{"formula": "InGaZnO4 in the amorphous phase", "case": "Zn atom (with a share of the trapped electrons; neighbours O at 2.03, 2.04 and 2.13 Å; nearest metal Ga at 2.56 Å; 1.8 Å from the defect) at an O vacancy (charge 0; the missing O was bonded to 1 In, 1 Ga and 1 Zn; nearest metals Ga at 1.7 Å, Zn at 1.8 Å, In at 2.4 Å, Zn at 3.2 Å and In at 3.4 Å)", "xc": "LAK ΔSCF on r²SCAN geometries", "remark": "not checked against measurements; a learned potential made the glass", "core-electron binding energy shift ΔCEBE of Zn 2p from the Zn mean in the defect-free film [eV]": -0.18}
{"formula": "amorphous indium gallium zinc oxide with an atomic ratio of In:Ga:Zn = 2:1:2", "case": "O atom (bonded to 3 Zn; 3.48 Å from the defect) at an O vacancy holding two H (charge 0; as two H on metals; the missing O was bonded to 2 In and 2 Zn; nearest metals In at 2.2 Å, In at 2.2 Å, Zn at 2.6 Å, Zn at 3.1 Å and In at 3.7 Å)", "xc": "HSE06 on r²SCAN geometries", "remark": "such values missed their lab check; a learned potential made the glass", "nuclear quadrupole coupling constant C_Q of ¹⁷O [MHz]": 4.76}
{"formula": "gaseous Re(O)H⁻", "case": "quartet, anion of: hydridooxorhenium", "xc": "ωB97X-D3(BJ)", "harmonic frequency ω_1 (of 3 modes, lowest first) [cm^-1]": 504, "harmonic frequency ω_2 (of 3 modes, lowest first) [cm^-1]": 936, "harmonic frequency ω_3 (of 3 modes, lowest first) [cm^-1]": 1870}
{"formula": "gas-phase reaction RhF3 → RhF2 + F", "xc": "a collision-limit estimate on r²SCAN-D4//PBE0-D3(BJ) with Lindemann falloff", "remark": "not checked against measurements; the program warned about an electronic state", "log10(k_max / s⁻¹) at 300 °C in 100 Pa N2, with k_max an upper bound on the rate constant": -14.3}
{"formula": "CHCCHCHCCH* on Mo(111)", "xc": "rev-vdW-DF2", "ΔE_ZPE upon adsorption [eV]": -0.03, "adsorbate net charge from Bader charge analysis [e]": -2.76, "adsorption-induced work function change at a coverage of one adsorbate per 1.2 nm² [eV]": -0.23, "upper end of the adsorbate's harmonic vibrational spectrum [cm^-1]": 3037}
{"formula": "β-Ga2O3", "sg": "#12", "case": "silicon at the oxygen position, 4i site, CN = 3 (Ga), d_avg = 1.87 Å, optimal growth limit for incorporation, with μ_Si − μ_Si(elemental) = -2.33 eV and μ_O − μ_O(elemental) = -3.37 eV", "xc": "r²SCAN with HSE06 band edges", "remark": "a lower state may be missing; not checked against measurements", "E_form at the VBM (q = +2) [eV]": -0.37, "E_form at the VBM (q = +1) [eV]": 3.46, "E_form at the VBM (q = 0) [eV]": 6.23}
{"formula": "gas-phase dissociative ionization e⁻ + InCl(NMe3) → In(NMe3)⁺ + Cl + 2 e⁻", "xc": "B2GP-PLYP-D3(BJ)//ωB97X-D3(BJ)", "remark": "not checked against measurements", "thermodynamic threshold (T = 0 K) [eV]": 9.24}
{"formula": "isolated neutral Ru–Cd atom pair", "case": "screened-to-unscreened ratio of the internuclear potential, for the lowest state found", "xc": "scalar-relativistic r²SCAN", "remark": "not checked against measurements", "screening function Φ(R = 2.4 Å)": -2.65e-05, "screening function Φ(R = 2.6 Å)": -5.09e-05}
{"formula": "rutile SnO2", "sg": "#136", "case": "pair made of aluminum at the tin position and fluorine at the oxygen position, ground-state configuration in each charge state", "xc": "DD-r²SCAN", "remark": "the supercell may bias an open shell's anisotropy; not checked against measurements", "change in formation energy per unit tensile biaxial strain in the (001) plane for charge state +1 with the Fermi level at the valence band maximum [meV/%]": 78, "∂E_form/∂ε for [100] uniaxial loading with free lateral relaxation, tensile strain positive, charge +1, Fermi energy at the VBM [meV/%]": 16}
{"formula": "aqueous-phase [Cd(HO2)2(H2O)4]", "case": "octahedral, singlet, ligand bound by 2 O, protonated at O ×2; ligand, in any protonation state: peroxide", "xc": "ωB97M-V/SMD//B3LYP-D4 with no outer waters", "HOMO energy [eV]": -9.086, "LUMO energy level (E_LUMO, potentially a diffuse state) [eV]": 0.599, "continuum-model energy of solvation [kJ/mol]": -158.3, "electric dipole moment [D]": 5.78}
{"formula": "threefold-coordinated C atom with one dangling bond and three Si neighbours, near the interface between SiO2 and the polar (0001) and (000-1) faces of 4H-SiC (model no. 4)", "case": "depth 1.0 Å in the 4H-SiC, SiO2 on C-face (000-1), interface 2", "xc": "DFT-HSE06", "remark": "one site in one model; one charge is only metastable; this method failed its lab check", "ε(+1/0) − E_VBM, 4H-SiC [eV]": -0.20, "+1/0 transition level below the CBM of 4H-SiC [eV]": 3.33, "Fermi level above the amorphous SiO2 VBM at which charge states +1 and 0 have equal formation energy [eV]": 2.29, "trap depth below the conduction band of amorphous SiO2, +1/0 transition [eV]": 5.18}
{"formula": "Ru(0001) with one hcp-bound O atom per four top-layer Ru atoms (2×2 periodicity)", "case": "Al atom (bonded to 3 C, and to O of the surface) of intact adsorbed AlEt3, adsorbed at an areal density of 0.99/nm²", "xc": "r²SCAN ΔSCF on r²SCAN+rVV10 geometries", "remark": "its lab check passed, but had no case like this; its calibration, in a metal, may not carry over", "Al 2p3/2 binding energy (referenced to the Fermi level, calibrated to one measured line) [eV]": 71.80}
{"formula": "Y+Nb co-substituted HfO2 with the tetragonal P42/nmc structure (cation-site fractions: 12.5% Y, 12.5% Nb)", "case": "0 GPa, Hf24Y4Nb4O64 quasirandom supercell, single configuration", "xc": "DFT-r2SCAN", "remark": "not checked against measurements", "shortest pseudocubic lattice parameter [angstrom]": 5.095, "intermediate axis length of the pseudocubic unit cell [angstrom]": 5.109, "longest cell edge in the pseudocubic setting [angstrom]": 5.199}
{"formula": "atomic Zr adlayer on the Si-terminated ZrSi2(021) surface (c < a < b)", "case": "0.92 nm² surface supercell", "xc": "r²SCAN+rVV10//rev-vdW-DF2", "remark": "not checked against measurements; at best metastable in rev-vdW-DF2; lies above a mixture of thinner and denser layers in rev-vdW-DF2; may be too high, as it was run without spin", "mean formation energy per adsorbate under Zr-rich conditions (μ_Zr of the bulk solid) at 2.2 nm⁻² [eV]": -0.32}
{"formula": "single adsorbed W atom on W(110) surface-alloyed with Cu to 25% of the top layer", "xc": "transition-state theory on r²SCAN+rVV10", "remark": "not checked against measurements; the added element's arrangement is assumed; the prefactor is assumed, and may be tenfold off", "surface exchange rate per path for the adatom at 25 °C [s⁻¹]": 1.8e-07, "surface exchange rate per path for the adatom at 100 °C [s⁻¹]": 0.0013, "surface exchange rate per path for the adatom at 250 °C [s⁻¹]": 32, "surface exchange rate per path for the adatom at 400 °C [s⁻¹]": 8600}
{"formula": "near-interfacial V_O in an amorphous Al2O3/InGaZn4O7 bilayer, both layers amorphous", "case": "d = 0.4 Å from interface 2 into a-Al2O3, first shell 2 Al / 1 In, EF = EV (a-InGaZn4O7), μ ref. O2 molecule", "xc": "HISS", "remark": "one site in one model; not checked against measurements", "formation energy for a defect charge of +1 [eV]": 2.94, "formation energy for a defect charge of 0 [eV]": 5.69}